Simulation summary

| Compound | Space group | Case | Theory | Result |
|---|---|---|---|---|
| BiAsS3 | Pna2_1 | (100) slab, differently terminated | DFT (r2SCAN) | surface energy γ 0.3 J m⁻² |
| BaMg9Rh2 | I41/amd | - | DFT (r2SCAN) | calculated E_g 0.0 eV |
| Pb31SbSe32 | R3m | - | r2SCAN+rVV10 | crystal density 8.13 g/cm3; signed distance to the hull of all other phases (positive above) 13 meV atom⁻¹; atomisation energy per atom 3.52 eV atom⁻¹; Fermi-level density of states 0.11 per eV per atom |
| CuSi2P3 | Cc | (010) slab | r2SCAN+rVV10 | VBM depth below vacuum 5.0 eV |